Calculated properties

## C3H5KN2O5 (Pnnm)
r2SCAN+rVV10 results
isochoric specific heat at 298 K: 1.04 J/(g K)

## Y3BiO3 (C2/m)
r²SCAN results
isochoric specific heat at 298 K: 0.290 J/(g K)

## ordered Cd₀.₅Zn₀.₅S (No. 122)
r²SCAN results
isochoric specific heat at 298 K: 0.378 J/(g K)

## Ba₂Y₂O₅ (No. 12)
r²SCAN results
isochoric specific heat at 298 K: 0.364 J/(g K)

## FeRuTe4 (P2/m)
r²SCAN results
isochoric specific heat at 298 K: 0.211 J/(g K)

## Sm3NiGaS7 (P63)
r²SCAN results
isochoric specific heat at 298 K: 0.341 J/(g K)

## K₃CrO₄ (potassium hypochromate) (No. 42)
r2SCAN+U results
isochoric specific heat at 298 K: 0.703 J/(g K)

## NaFe₂(HPO₄)(PO₄) (No. 2)
r2SCAN+U results
isochoric specific heat at 298 K: 0.697 J/(g K)

## CuAlF₆ (No. 148)
r²SCAN results
isochoric specific heat at 298 K: 0.761 J/(g K)

## BiAsO₃ (No. 14)
r²SCAN results
isochoric specific heat at 298 K: 0.303 J/(g K)

## Ag₂MgSnS₄ (No. 82)
r²SCAN results
isochoric specific heat at 298 K: 0.375 J/(g K)

## Ba2HfOS3 (Immm)
r²SCAN results
isochoric specific heat at 298 K: 0.284 J/(g K)

## Cs₃MnO₃ (No. 2)
r2SCAN+U results
isochoric specific heat at 298 K: 0.310 J/(g K)

## EuTiO₃Cl (No. 12)
r²SCAN results
isochoric specific heat at 298 K: 0.427 J/(g K)

## La₂SiO₄(CN₂) (No. 14)
r²SCAN results
isochoric specific heat at 298 K: 0.425 J/(g K)

## Ca₂SnS₄ (No. 65)
r2SCAN+rVV10 results
isochoric specific heat at 298 K: 0.488 J/(g K)

## B-type Sc2O3 (C2/m)
r²SCAN results
isochoric specific heat at 298 K: 0.686 J/(g K)

## LiTi2(PO4)3 (R-3c)
r²SCAN results
isochoric specific heat at 298 K: 0.754 J/(g K)

## Zn2Si2As3P (C2)
r²SCAN results
isochoric specific heat at 298 K: 0.398 J/(g K)

## GaSiO3 (P-31m)
r²SCAN results
isochoric specific heat at 298 K: 0.545 J/(g K)

## MgZn₂O₃ (No. 9)
r²SCAN results
isochoric specific heat at 298 K: 0.569 J/(g K)

## NaNbS₂ (No. 194)
r²SCAN results
isochoric specific heat at 298 K: 0.488 J/(g K)

## NiSO₄·H₂O (No. 15)
r2SCAN+U results
isochoric specific heat at 298 K: 0.722 J/(g K)

## In₂AlMoO₆ (No. 146)
r2SCAN+U results
isochoric specific heat at 298 K: 0.419 J/(g K)

## Rb2AgNbS4 (Fddd)
r2SCAN+rVV10 results
isochoric specific heat at 298 K: 0.368 J/(g K)

## Ca2RhSbO6 (P21/c)
r²SCAN results
isochoric specific heat at 298 K: 0.481 J/(g K)

## Lu₂Zr₂O₇ (No. 12)
r²SCAN results
isochoric specific heat at 298 K: 0.335 J/(g K)

## GdZnPO (No. 166)
r²SCAN results
isochoric specific heat at 298 K: 0.326 J/(g K)

## K2NiF4-type Sr₂VO₄
r2SCAN+U results
isochoric specific heat at 298 K: 0.492 J/(g K)

## CuMg(SeO3)2 (C2/m)
r²SCAN results
isochoric specific heat at 298 K: 0.549 J/(g K)

## Na₆MnTe₄ (No. 186)
r2SCAN+rVV10 results
isochoric specific heat at 298 K: 0.378 J/(g K)

## MgH₄S₂I₂ (No. 35)
r2SCAN+rVV10 results
isochoric specific heat at 298 K: 0.463 J/(g K)